1. amorphous InGaZnO4 generated with a cooling rate of 3 K/ps, Zn atom (neighbours O at 2.00, 2.01, 2.07, 2.11 and 2.12 Å; nearest metal Zn at 3.08 Å), quenched, defect-free, sample ID 1: DFT-r2SCAN (remark: not checked against measurements; a learned potential made the glass) initial-state Zn 1s core-level binding energy shift relative to the Zn average in the defect-free film -0.16 eV